First-principles data

crystal; space group; method; remark; Debye temperature (elastic) [K]
CdVO3; Cmcm; DFT-HSE06; -; 324.3
K2InBiI6; R3; DFT-PBEsol; -; 93.29
BaPbSe₂; P6₃/mmc, No. 194; DFT (LDA); -; 201.8
Ba₂AgO₃; Immm, No. 71; DFT-PBEsol; -; 310.6
AgYSSe; R3m, No. 160; DFT-PBEsol; -; 218.2
InGa₂NAs₂; Imm2, No. 44; PET-OMAD-S (machine-learned potential); -; 314.4
Ni₂CuSn; I4/mmm, No. 139; DFT-PBEsol; -; 335.8
InPtPd₂; P4/mmm, No. 123; DFT-PBEsol; -; 274.9
Cs₄ZnP₂; R3̄m, No. 166; DFT-PBEsol; -; 128.5
LiAgAl₂S₄; I4̄, No. 82; HSEsol; -; 341.3
LiFeZrSnO6; R3; MACE-MPA-0 (machine-learned potential); not the ground state; 493.5
BaSr₃SnGe₃; Pmm2, No. 25; DFT-HSE06; -; 241.1
In₄B₂As₃Sb₃; P3m1, No. 156; DFT-PBEsol; -; 178.8
WRu₃; Pmmn, No. 59; MACE-MPA-0 (machine-learned potential); -; 450.4
BaMgOS; P6₃mc, No. 186; PBEsol+U+D4; -; 299.4
In3PAsSb; Cm; DFT-PBEsol; -; 235.2
Li₂SiO₃; Cc, No. 9; DFT-PBEsol; -; 654.9
KRhSe₂; P3̄m1, No. 164; DFT-PBEsol; -; 277.9
BaSr₃Ca₂O₆; C2/m, No. 12; SevenNet-l3i5+D3(BJ) (machine-learned potential); -; 437.9
Ca4SOF4; C2/m; DFT-PBEsol; -; 480.8
TiRu₂NiAl₂; Cmmm, No. 65; DFT-PBEsol; -; 544.0
RbNaZn₂P₂; P3̄m1, No. 164; DFT-PBEsol; -; 326.0
InBiSb₂O₆; Pc, No. 7; SevenNet-l3i5 (machine-learned potential); -; 201.3
MoRu; Pmma, No. 51; DFT-PBEsol; -; 418.8
WTi5; C2/m; DFT-PBEsol; -; 339.4
B₇NAs₆; R3, No. 146; DFT-PBEsol; -; 738.5
AgLiCdSiS₄; I4̄, No. 82; DFT-PBEsol; -; 270.8
Ca₂Pt₃Au₃Al₄; Cmmm, No. 65; PET-OMAD-S (machine-learned potential); -; 286.4
ScY₂LuO₆; P3m1, No. 156; DFT-PBEsol; -; 334.0
Ti₂HfMoC₄; P2/m, No. 10; DFT-PBEsol; -; 746.5
InAlBP3; Pmn21; PET-OMAD-S (machine-learned potential); -; 457.9
B7N4P3; I-4m2; DFT-PBEsol; -; 1355